Calculated properties

Q: What does r²SCAN+rVV10 give for initially bare Si(111), with adatoms and rest atoms (2×2), after adsorbing 7.8 F per nm² (1.53 nm² cell) (remark: a rebuilt layer, which a real surface needn't reach; this method missed its lab check on level shifts)?
A: The ΔE_vac vs. the unmodified surface (referenced to the potential deep in the slab) is 1.18 eV.

Q: What does RPBE//r²SCAN+rVV10 give for diamond(111), with one H on each top C atom, after replacing 18.3 H per nm² by F (0.88 nm² cell) (remark: r2SCAN+rVV10 missed its lab check on level shifts)?
A: The ΔE_vac vs. the unmodified surface (referenced to the potential deep in the slab) is 4.47 eV.

Q: What does HSE06//r²SCAN+rVV10 give for GaN (10-10) slab, F-capped at every top Ga and H-capped at every top N, with 6.1 HF/nm² adsorbed (0.99 nm² cell) (remark: a rebuilt layer, which a real surface needn't reach)?
A: The ΔE_vac vs. the unmodified surface (referenced to the potential deep in the slab) is 0.75 eV.